Simulation summary

[DFT (PBE)] MoW₂Si₆ (Immm, No. 71), substitutional zinc impurity at the silicon site (Zn_Si) (next to 1 Mo, 5 Si and 4 W), 1 in 18 (remark: doubtful): density of states within about 0.4 eV of the Fermi level = 0.226 states/eV per atom